Task: estimate the r²SCAN+D3(BJ)-ATM result for Cd4SSeTe2 in I-42m.
Answer: electron effective mass 0.10 m₀

Task: estimate the HSE06 result for Al4BAs5 in R3m, rhombohedral.
Answer: electron effective mass 0.14 m₀

Q: What does r²SCAN give for Ga2Rb2Br5Cl in P1, triclinic?
A: The electron effective mass is 0.77 m₀.

Q: What does r²SCAN+D4 give for Al6PAs5 in C222, orthorhombic?
A: The electron effective mass is 0.31 m₀.

Q: What does WC give for SnCdLiNaS3Se in P1, triclinic?
A: The electron effective mass is 0.22 m₀.

Task: estimate the WC result for CaMgCd2Se4 in P2/m, monoclinic.
Answer: electron effective mass 0.22 m₀

Task: estimate the WC result for TlK2RbCl4 in P2/m, monoclinic.
Answer: electron effective mass 0.66 m₀

Task: estimate the rVV10 result for Ga2Se2S in Cm, monoclinic.
Answer: electron effective mass 0.09 m₀

Task: estimate the r²SCAN result for AgRb2Sb in Cmcm, orthorhombic.
Answer: electron effective mass 0.51 m₀

Task: estimate the HSE06 result for Ga3AlIn2Sb6 in P1, triclinic.
Answer: electron effective mass 0.04 m₀

Task: estimate the PBEsol result for Be4Se3O in P-43m.
Answer: electron effective mass 0.37 m₀

Task: estimate the LDA+SOC result for Mg3Se2Te in I-4m2, tetragonal.
Answer: electron effective mass 0.18 m₀

Task: estimate the r²SCAN result for Al4CdAs4S in R3m, rhombohedral.
Answer: electron effective mass 0.34 m₀

Task: estimate the r²SCAN result for Ta2AlLaO8 in P2/m, monoclinic (remark: doubtful).
Answer: electron effective mass 1.03 m₀

Task: estimate the r²SCAN result for Ba4N2FBr in R-3m, rhombohedral.
Answer: electron effective mass 0.62 m₀

Q: What does r²SCAN+rVV10+SOC give for AlGaPbS4 in P4/nbm, tetragonal?
A: The electron effective mass is 0.27 m₀.